* Ba2Fe2OSe2F2 [I4/mmm]: r2SCAN density 5.78 g/cm³
* O3-CoO2: r²SCAN+U calculated band gap 1.42 eV